dissociative ionization of gaseous SiH2F into SiH2 + F⁺ + 2 e⁻ by electron impact | B2GP-PLYP-D3(BJ)//ωB97X-D3(BJ) (remark: not checked against measurements) | thermodynamic threshold (T = 0 K) 22.81 eV
the gas-phase dissociative electron attachment e⁻ + MgMe(OH) → MgMe⁻ + OH | r2SCAN-D4//ωB97X-D3(BJ) (remark: not checked against measurements) | thermodynamic threshold (T = 0 K) 3.80 eV
dissociative ionization of gaseous CoCl(NH2) into Co(NH2) + Cl⁺ + 2 e⁻ by electron impact | B2GP-PLYP-D3(BJ)//ωB97X-D3(BJ) (remark: not checked against measurements; an electronic state is unsure) | thermodynamic threshold (T = 0 K) 17.58 eV
the gas-phase dissociative electron attachment e⁻ + GaMe2(NCO) → GaMe2⁻ + NCO | r2SCAN-D4//ωB97X-D3(BJ) (remark: not checked against measurements) | thermodynamic threshold (T = 0 K) 3.66 eV
gas-phase electron-impact dissociative ionization e + SnCl2(OH)2 → SnCl(OH)2⁺ + Cl + 2e | r2SCAN-D4//ωB97X-D3(BJ) (remark: not checked against measurements) | thermodynamic threshold (T = 0 K) 11.95 eV
gas-phase electron-impact dissociative ionization e + TaCl(NH2) → Ta(NH2)⁺ + Cl + 2e | B2GP-PLYP-D3(BJ)//ωB97X-D3(BJ) (remark: not checked against measurements; a ground state's spin is unsure) | thermodynamic threshold (T = 0 K) 11.91 eV
gas-phase dissociative electron attachment e⁻ + Mo(NtBu)Cl → Mo(NtBu) + Cl⁻ | PBE0-D3(BJ)//ωB97X-D3(BJ) (remark: not checked against measurements; a ground state's spin is unsure) | thermodynamic threshold (T = 0 K) 1.75 eV
gas-phase dissociative ionization e⁻ + Ir(C5Me5)(CO) → Ir(CO)⁺ + C5Me5 + 2 e⁻ | PBE0-D3(BJ)//ωB97X-D3(BJ) (remark: not checked against measurements; a ground state's spin is unsure) | thermodynamic threshold (T = 0 K) 11.87 eV
gas-phase dissociative electron attachment e⁻ + TiCp(NMe2)3 → Ti(NMe2)3 + Cp⁻ | PBE0-D3(BJ)//ωB97X-D3(BJ) (remark: not checked against measurements) | thermodynamic threshold (T = 0 K) 1.53 eV
the gas-phase dissociative ionization e⁻ + SiMe(SH) → Si(SH) + CH3⁺ + 2 e⁻ | PBE0-D3(BJ)//ωB97X-D3(BJ) (remark: not checked against measurements) | thermodynamic threshold (T = 0 K) 12.98 eV
gas-phase dissociative electron attachment e⁻ + NiF(dmamp) → NiF + dmamp⁻, dmamp: 1-dimethylamino-2-methyl-2-propoxo | ωB97M-V//ωB97X-D3(BJ) (remark: not checked against measurements) | thermodynamic threshold (T = 0 K) 2.61 eV
gas-phase ion-pair formation e⁻ + WO2Et2 → W(O)Et2⁺ (rearranged) + O⁻ + e⁻ | ωB97M-V//ωB97X-D3(BJ) (remark: not checked against measurements) | thermodynamic threshold (T = 0 K) 12.53 eV
gas-phase ion-pair formation e⁻ + BuPO3H2 → CH3CH2CH2CH2PO2OH⁺ (rearranged) + H⁻ + e⁻, parent molecule: butylphosphonic acid | B2GP-PLYP-D3(BJ)//ωB97X-D3(BJ) (remark: not checked against measurements) | thermodynamic threshold (T = 0 K) 11.60 eV
Cl atom elimination from InClI upon gas-phase electron capture to leave the InI⁻ anion | B2GP-PLYP-D3(BJ)//ωB97X-D3(BJ) (remark: not checked against measurements) | thermodynamic threshold (T = 0 K) 1.30 eV
formation of the loosely bound complex NCl2⁻ and a free H atom by DEA to NHCl2 in the gas phase | CCSD(T)//ωB97X-D3(BJ) (remark: not checked against measurements) | thermodynamic threshold (T = 0 K) 1.26 eV
electron attachment to an isolated Be(OH)2 molecule with dissociation into neutral Be(OH) and the OH⁻ anion | ωB97M-V//ωB97X-D3(BJ) (remark: not checked against measurements) | thermodynamic threshold (T = 0 K) 4.26 eV